| formula | space group | method | remark | result | experiment |
|---|---|---|---|---|---|
| Ti<sub>2</sub>AlN(0001) [P6<sub>3</sub>/mmc] grown on AlP(111)A [F-43m] | - | r²SCAN+rVV10 | this method failed a lab check: work of separation | work of separation 3.00 J/m² | - |
| RhTe(10-10) [P6<sub>3</sub>/mmc] grown on AlGaN<sub>2</sub>(100) [Pmc2<sub>1</sub>] [wurtzite (11-20)], lattice match 2 | - | r²SCAN+rVV10 | - | shortest distance across 2.11 Å; interface dipole 0.317 eV | - |
| Pr<sub>2</sub>O<sub>2</sub>S(0001) [P-3m1] grown on CaO(100) [Fm-3m] | - | r²SCAN+rVV10 | - | work of separation 0.965 J/m²; shortest distance across 2.34 Å; interface dipole 0.805 eV | - |
| ZrS<sub>3</sub> monolayer in contact with TiSe<sub>2</sub> | - | r²SCAN+rVV10 | - | unrelaxed work of separation 0.271 J/m²; spacing 3.35 Å; work function of the contact 5.50 eV; change of vacuum level on adding the sheet -0.102 eV | - |
| SrTiO<sub>3</sub>(100) [Pm-3m]/Si(100) [Fd-3m] junction | - | r²SCAN+rVV10 with HSE06 band edges | - | valence offset (film less substrate) -2.77 eV; conduction offset (film less substrate) -0.552 eV | the interface of Si with SrTiO3: valence band offset = 2.38 eV (Si's edge is the higher, film, depends on oxygen content, XPS), conduction band offset = 0 eV (in size, photoemission) |
| P63/mmc NiSb(10-10) on Fddd RuAl2(101) | - | r²SCAN+rVV10 with HSE06 band edges | this method failed a lab check: a barrier's change between two metals on one substrate | electron barrier 0.806 eV; hole barrier -0.212 eV | - |
| Ni<sub>3</sub>Sn<sub>4</sub>(001) [C2/m] grown on GaSb(100) [F-43m] | - | r²SCAN+rVV10 | - | shortest distance across 2.31 Å; interface dipole 0.109 eV | - |
| F-43m BeSe(111)B on Fm-3m ZrO2(111), fit 4 | - | r²SCAN+rVV10 | - | work of separation 1.37 J/m²; shortest distance across 1.48 Å; interface dipole 0.841 eV | - |
| Cd<sub>3</sub>Fe on amorphous Al<sub>2</sub>O<sub>3</sub> | - | r2SCAN meta-GGA | a learned potential made the glass | work function of the parted electrode 3.91 eV; unrelaxed work of separation 0.562 J/m² | - |
| CuAlTe<sub>2</sub>(103) [I-42d]/CaSnF<sub>6</sub>(01-12) [R-3] junction | - | r²SCAN+rVV10 with HSE06 band edges | - | valence offset (film less substrate) 6.47 eV; conduction offset (film less substrate) 0.608 eV | - |
| VN(100) [Fm-3m] grown on TiO<sub>2</sub>(110) [P4<sub>2</sub>/mnm] | - | r²SCAN+rVV10 | - | shortest distance across 2.01 Å; interface dipole -1.48 eV | - |
| Sn(101) [I4<sub>1</sub>/amd] grown on TaB(010) [Cmcm], lattice match 4 | - | r²SCAN+rVV10 | - | work of separation 3.57 J/m²; shortest distance across 2.78 Å; contact potential 0.0734 eV | - |
| PbTiO<sub>3</sub>(110) [Pm-3m] grown on BaSnO<sub>3</sub>(110) [Pm-3m], lattice match 3 | - | r²SCAN+rVV10 | - | work of separation 2.91 J/m²; shortest distance across 2.10 Å; interface dipole -0.507 eV | - |
| 1L-HfNCl/1L-SnSe<sub>2</sub> | - | HSE06 with r²SCAN's spin-orbit shift | - | theoretical lower sheet's gap 1.45 eV; theoretical upper sheet's gap 3.37 eV | - |
| ScSe<sub>2</sub> | C2/m | r2SCAN meta-GGA | - | volume 24.5 Å³ per atom | - |
| Co<sub>3</sub>Be on amorphous ZrO<sub>2</sub> | - | r2SCAN meta-GGA | a learned potential made the glass; this method failed a lab check: effective work function on HfO₂ | effective work function 4.19 eV | - |